Calculated properties

MgYPt2Si2 [P-3m1], (11-20) surface, 8.4 Å film
functional: r²SCAN
density of states within about 0.2 eV of the Fermi level: 0.529 states/eV per atom

potassium gold cadmium sulfide KAuCdS₂ [P2/c]
functional: PBEsol
lowest optical phonon at the zone centre (negative if imaginary): 35.73 cm⁻¹

Zr4Nb4Ni [I4/mmm]
functional: AM05
density of states within about 0.4 eV of the Fermi level: 1.288 states/eV per atom

hafnium arsenide HfAs [Cmcm], (001) slab, 10.9 Å film
functional: HISS
calculated band gap: 0.00 eV